Ga4AlBN6 (R3) (-1% uniaxial strain along [0001]) was studied in DFT (r2SCAN), where its volume equals 10 Å³ per atom.
HfTaRh2 (P-1) was studied in MS0 (remark: doubtful: the cell and its end members may not have kept one structure), where its E_mix (ref. TaRh and HfRh, both P21/m) equals 34.13 meV per atom.
Within DFT (r2SCAN), Zr6MnFe2Rh3 (#65) is found to have a net magnetization of 0.1 μ_B/atom.
MgIr2Sn2 (#164) was studied in vdW-DF-cx, where its density of states within about 0.2 eV of the Fermi energy equals 0.400 states/eV per atom.
Cs3RbAs4H4 (#1) was studied in r²SCAN+D4, where its orientationally averaged effective hole mass (harmonic average) equals 0.564 m_e and its E_mix (ref. CsAsH and RbAsH, both C2/m) equals 3.680 meV per atom.
Within DFT-PBEsol, YCd2AsO6 (R3) is found to have a low-frequency dielectric constant of 20.
Within DFT-PBEsol, Cs2Ta2TeSSe4 (#1) is found to have a lowest zone-center optical phonon frequency (negative if imaginary) of 21.94 cm-1.
Mo2RhAg (#47) was studied in hybrid DFT (HSE06), where its computed electronic band gap equals 0.0 eV.
Within DFT-PBEsol, Th2NAsO (#156) is found to have a volume of 19 Å³ per atom.
Within BEEF-vdW, HgPbSn2Te4 (P2/m) is found to have a volume of 34 Å³ per atom.
Within DFT (r2SCAN), Rb3K3Hg3Te2Se (#44) is found to have a mean clamped-ion dielectric constant of 5.666 and an isotropically averaged refractive index n(λ → ∞) of 2.380.
Ti4IrAu (#123) was studied in hybrid DFT (HSE06), where its compression modulus equals 173 GPa.